We ran r2SCAN, from the Fermi surface on TmFeAl (Amm2) and found that its average unscreened plasma frequency is 2.29 eV.